First-principles data

Task: estimate the binary-encounter-Bethe (BEB) theory on G0W0 levels//ωB97X-D3(BJ) result for gaseous C(OH) (name: hydroxocarbon) (remark: not checked against measurements).
Answer: electron energy E_max at peak ionization cross section 84 eV

Task: estimate the r²SCAN on r²SCAN+rVV10 geometries result for a surface Ru atom (bonded to 2 H and 9 Ru; level with the adsorbate-free surface's top heavy atom) beside reacted SiH2(NEt2)2 (turned into C8H23N2Si (with H from the slab, on Ru)) on ruthenium (0001) bearing a complete H adlayer in the fcc positions (coverage 0.63 per nm²) (remark: other products may be lower).
Answer: net Bader charge of the ruthenium atom in the ground state 0.09 e and QTAIM charge of Ru in the presence of the core hole, including the hole's charge -0.22 e

Q: What does binary-encounter-Bethe (BEB) theory on Hartree-Fock orbitals with an ωB97M-V threshold give for gaseous Ni(OH)(dmap) (name: (1-dimethylamino-2-propoxo)(hydroxo)nickel) (remark: not checked against measurements; its ionization threshold is unsure)?
A: The σ_ion (total, electron impact, 10 eV) is 0.0801 Å², the σ_ion (total, electron impact, 12 eV) is 0.371 Å², the σ_ion (total, electron impact, 15 eV) is 1.67 Å², the σ_ion (total, electron impact, 20 eV) is 5.30 Å², the σ_ion (total, electron impact, 30 eV) is 11.4 Å² and the σ_ion (total, electron impact, 50 eV) is 17.4 Å².

Q: What does r²SCAN+rVV10 give for the reaction C-C + HBr → C-Br + H-C of one molecule with one C-C bond in hydrogenated amorphous carbon (a-C:H) with 36% H (modelled as C96H54) (at one 1.58 Å bond picked as typical, with the attacked C bonded to 2 H and 2 C, and the leaving C to 1 H and 3 C at angles of 101°, 106° and 113° to the bond) (remark: this method missed its lab check on reaction energies; the glass is a bond-switching model)?
A: The net reaction energy E_rxn (reference: molecule in vacuum and empty glass matrix, negative values favorable) is -0.10 eV.